Simulation summary

| Formula | Space group | Case | Functional | Remark | Result | measured |
|---|---|---|---|---|---|---|
| Ca12N4AsP3 | Pm | - | DFT-PBE | - | hole conductivity effective mass (directional harmonic mean) 0.387 m_e; energy relative to the composition-weighted average of Ca₃NAs and Ca₃NP in their Pnma forms 1.825 meV atom⁻¹ | - |
| NbMoS₂Se₂ | Pm | - | r2SCAN+D3(BJ) | - | near-Fermi-level density of states (DOS, window half-width ≈ 0.4 eV) 0.487 states/eV per atom | - |
| tetragonal BaFe2As2 | I4/mmm | (101) surface, 11.4 Å film | DFT-PBEsol | doubtful: it includes the strain energy of another functional's geometry | γ_surf 1.34 J m-2 | - |
| Fe₂CoNi | P4/mmm | - | EAM (force field) | - | C44 116.0 GPa | - |
| WC | P63/mmc | (10-10) surface, 12.6 Å film | DFT-PBE | - | E_vac − EF 4.62 eV | WC (P-6m2): work function 3.6 eV (Richardson value, A = 2.7 A/cm2K2, thermionic emission) |
| Cu2Sb-type MnAlGe | P4/nmm | (001) surface, 5.8 Å film | DFT-PBE | doubtful: it includes the strain energy of another functional's geometry | γ_surf 1.21 J m-2 | - |
| LiAg₂ | P2/m | - | optB86b-vdW | - | calculated band gap 0.00 eV | - |
| chalcopyrite BeSiN₂ | - | (110) facet, 7.2 Å thick | SevenNet-0 (machine-learned potential) | - | γ_surf 2.23 J m-2 | - |
| WMoS₃Se | P3m1 | neutral selenium-on-molybdenum antisite, relative to the pure elements, supercell of 24 atoms | PET-OMat-S+D3(BJ) (machine-learned potential) | - | energy of formation 5.33 eV | - |
| BaSrZrTiO₆ | I4̄ | - | rigid-ion Morse (force field) | doubtful: the cell and its end members may not have kept one structure | energy relative to the composition-weighted average of BaSrZr₂O₆ and BaSrTi₂O₆ in their I4̄2m forms -7.074 meV atom⁻¹ | - |
| Y2AgAuTi4O12 | Pm | - | DFT-PBEsol | - | G_VRH 26.65 GPa; VRH-averaged elastic modulus E 71.87 GPa; ω_max(Γ) of the simulation cell 758.6 cm^-1; energy relative to the composition-weighted average of YAuTi₂O₆ and YAgTi₂O₆ in their Pmn21 forms 8.118 meV atom⁻¹; Hill-averaged Poisson ratio 0.348; aggregate compressional wave velocity VP 4.284 km s⁻¹ | - |
| CdI2-type MgCl₂ | - | nanosheet, N = 3 layers | PBE+D3(BJ) | doubtful | mean layer spacing 5.850 angstrom | - |
| epsilon-InSe | - | nanosheet, 1L | PBE+D3(BJ) | - | cleaving energy 0.30 J m-2 | - |
| ScInN₂ | P4/mmm | - | DFT (LDA) | - | C13 135.2 GPa; C33 336.9 GPa; C44 132.8 GPa; Hill-averaged Poisson ratio 0.246; aggregate compressional wave velocity VP 7.527 km s⁻¹; isotropic aggregate VS 4.367 km s⁻¹ | - |
| SnGeO4 | Pc | - | MACE-MPA-0 (machine-learned potential) | - | mean atomic volume 19.2 A^3/atom | - |
| HfSn₂S₆ | C2/m | nanosheet, 1L | DFT (LDA) | - | IP 6.71 eV | - |
| B1 NaH | - | (001) facet, 16.8 Å thick | HSE06@PBE | - | calculated smallest direct gap 4.699 eV | - |
| Al₂Cu | Pmmm | neutral missing aluminum atom (next to 10 Al and 2 Cu), calculated in a cell of 36 atoms | DFT-PBEsol | - | near-Fermi-level density of states (DOS, window half-width ≈ 0.4 eV) 0.333 states/eV per atom | - |
| rocksalt GaAs | - | - | GFN1-xTB (tight binding) | - | bulk elastic modulus 70 GPa | GaAs (F-43m): bulk modulus 74.8 GPa (single crystal, 300 K, from single-crystal elastic constants) |
| VSSe | P6₃mc | nanosheet, 1L | DFT (LDA) | doubtful | cleaving energy 0.40 J m-2 | - |
| Ag₃In₄Sb | Pm | - | DFT-r2SCAN | - | near-Fermi-level density of states (DOS, window half-width ≈ 0.4 eV) 0.347 states/eV per atom | - |
| VMoS2Te2 | P-6m2 | - | PBE+D3(BJ) | - | maximum local spin moment 0.456 μ_B | - |
| TiTaSi4 | F222 | (110) surface, 8.3 Å film | DFT (LDA) | - | E_vac − EF 4.43 eV | - |
| InCu₇O₄ | C2/m | - | DFT (LDA) | - | calculated width of the largest electronic gap close to EF 0.401 eV; calculated HOMO-LUMO energy gap ΔEHL 0.401 eV | - |